Simulation summary

MnCo7 (Fm-3m) | GGA-PBEsol | lattice parameter a 6.925 Å | D<sub>calc</sub> 9.352 g/cc | ⟨d<sub>NN</sub>⟩ 2.448 Å | d<sub>min</sub>(Mn–first shell) 2.448 Å | largest Mn–ligand distance in the first coordination shell 2.448 Å